DFT results

## PtSn3O5 (Cm)
r2SCAN+rVV10 results
net magnetic moment: 0.00 μB per atom

## tetragonal CrVOI2 (#131)
r2SCAN results
remark: the magnetic order is undecided
net magnetic moment: 0.22 μB per atom

## orthorhombic Si2O3Se(100) slab (#46)
r2SCAN results
surface energy: 1.28 J/m²

## CaPbCu2F8 (P4/mcc)
r2SCAN+U results
density: 5.37 g/cm³
energy above competing phases: 9 meV/atom

## monoclinic Ni2Ga2O5 (#11)
r2SCAN+U results
energy above competing phases: 32 meV/atom

## Co7Pt (Fm-3m)
r2SCAN results
calculated band gap: 0.00 eV

## monoclinic Pa2CrSi2 (#15)
r2SCAN results
formation energy: -0.40 eV per atom

## triclinic LaSc3InN5 (#1)
r2SCAN results
density: 5.31 g/cm³
energy above competing phases: 70 meV/atom
cohesive energy: 5.80 eV/atom
states at Fermi level: 0.18 per eV per atom

## monoclinic Ir5Bi (#11)
r2SCAN results
formation energy: 0.04 eV per atom

## tetragonal Ti5Fe3C (#123)
r2SCAN results
formation energy: -0.36 eV per atom

## tetragonal chromium(II) orthosilicate (#132)
r2SCAN+U results
formation energy: -2.35 eV per atom

## cubic Ti3V10O16 (#223)
r2SCAN+U results
density: 5.10 g/cm³
energy above competing phases: 61 meV/atom